thermal ALD of Mo on Mo(110) from Mo(CO)6, then O3, then H2, doses: 10 Pa for 2 s then 100 Pa for 10 s then 100 Pa for 10 s, with 5 s purges by a mean-field microkinetic model on RPBE//rev-vdW-DF2 (worse than guessing on published processes) (remark: this model missed its lab check; the model has no sink for the precursor's carbon, so any that stays limits growth; saturation is unsure, as dense layers rebuild the surface; unlimited, CVD-like growth from an endless supply of gas, with solid Mo2C favoured) → net Mo growth per cycle at 200 °C 110000 atoms/nm², net Mo growth per cycle at 300 °C 140000 atoms/nm², net Mo growth per cycle at 400 °C 88000 atoms/nm²
thermal MoSi2 ALD (MoF5 → SiH4) on the Si-terminated (10-11) face of hexagonal-phase MoSi2, doses: 10 Pa for 2 s then 100 Pa for 10 s, with 5 s purges by a mean-field microkinetic model on r2SCAN+rVV10//rev-vdW-DF2 (worse than guessing on published processes) (remark: this model missed its lab check; some by-products' volatility is assumed; saturation is unsure, as dense layers rebuild the surface; self-limited growth; the amount may depend on the film's assumed reach) → net Mo growth per cycle at 300 °C 11 atoms/nm², net Si growth per cycle at 300 °C 21 atoms/nm², net Mo growth per cycle at 400 °C 13 atoms/nm², net Si growth per cycle at 400 °C 25 atoms/nm²
Mo3Si thermal ALD with alternating Mo(PF3)6 and Si3H8 pulses, Mo(PF3)6 first, on Si-terminated Mo3Si(110), doses: 10 Pa for 2 s then 100 Pa for 10 s, with 5 s purges by a mean-field microkinetic model on RPBE//rev-vdW-DF2 (worse than guessing on published processes) (remark: this model missed its lab check; no growth of Mo3Si; that may be false, as this functional puts deposition too far uphill) → net Mo growth per cycle at 400 °C 0.00 atoms/nm², net Si growth per cycle at 400 °C 0.00 atoms/nm²